First-principles data

With GGA-PBEsol, we obtain for BiGa2FeO6 (space group R3, no. 146) (remark: not the ground state) an elastic Debye temperature of 438.5 K.
With GGA-PBEsol, we obtain for TiVCr (space group Imma, no. 74) (in the unit cell of TiTaCr) an elastic Debye temperature of 366.2 K.
With r²SCAN, we obtain for K2CdSnI6 (space group R3, no. 146) an elastic Debye temperature of 106.0 K.
Calculations on K2YBiS4 (space group P2/m, no. 10) with GGA-PBEsol yield an elastic Debye temperature of 288.9 K.
With HSE, we obtain for CaZn2Ga (space group R-3m) (on the lattice of CaCu2Ga) an elastic Debye temperature of 284.3 K.
Calculations on BaIn2 (space group P6/mmm, no. 191) with GGA-PBEsol yield an elastic Debye temperature of 179.7 K.
With N12, we obtain for rock-salt SrO (space group Fm-3m, no. 225) an elastic Debye temperature of 438.6 K. Measurements on SrO (Fm-3m) find a Debye temperature of 438.1 K (rock salt, 298 K, from elastic constants, Hill average of single-crystal elastic constants, ultrasonic pulse).
With r²SCAN, we obtain for Mg4La2PtLi (space group Amm2, no. 38) an elastic Debye temperature of 242.7 K.
Calculations on KRb5Ag2Br4 (space group C2/m, no. 12) with r²SCAN yield an elastic Debye temperature of 128.9 K.
With PET-OMAD-S (machine-learned potential), we obtain for B6As5Sb (space group Cm, no. 8) an elastic Debye temperature of 571.1 K.
Calculations on calcium titanate-type MgAl2O4 with GGA-PBEsol yield an elastic Debye temperature of 915.6 K. Experiment gives MgAl2O4 (spinel, Fd-3m) a Debye temperature of 850 K (single crystal).
Calculations on CrIr2Zn (space group P4/mmm) with GGA-PBEsol yield an elastic Debye temperature of 409.3 K.
Calculations on K2Cd (space group P6/mmm, no. 191) with DFT-LDA yield an elastic Debye temperature of 86.24 K.
With DFT-LDA, we obtain for CsLiHgTe2 (space group I-4m2, no. 119) an elastic Debye temperature of 155.0 K.
With GGA-PBEsol, we obtain for BeZn3S3Se (space group P3m1) an elastic Debye temperature of 370.6 K.
With r²SCAN, we obtain for Fr3RbAg4 (space group Pmmm, no. 47) an elastic Debye temperature of 94.64 K.
With r²SCAN, we obtain for RhAgRu6 (space group P2/m) an elastic Debye temperature of 481.8 K.
With MACE-MPA-0 (machine-learned potential), we obtain for HfTi2VN4 (space group Cm, no. 8) an elastic Debye temperature of 624.6 K.
With GGA-PBEsol, we obtain for HfW2N3 (space group P21/m) an elastic Debye temperature of 480.6 K.
With PET-OMAD-S (machine-learned potential), we obtain for Ta2Nb2MoP5 (space group P-6m2) (P-6m2 order with 20% unlike pairs) an elastic Debye temperature of 468.7 K.
Calculations on In2GaP2As (space group Cm, no. 8) with PET-MAD-S 1.6 (machine-learned potential) yield an elastic Debye temperature of 303.0 K.
Calculations on ZrNiSi2 (space group Cmcm, no. 63) with GGA-PBEsol yield an elastic Debye temperature of 487.9 K.
With GGA-PBEsol, we obtain for CsTiS2 (space group R3m, no. 160) an elastic Debye temperature of 326.7 K.
With r²SCAN, we obtain for Cu8Sn3 (space group C2/m, no. 12) an elastic Debye temperature of 215.6 K.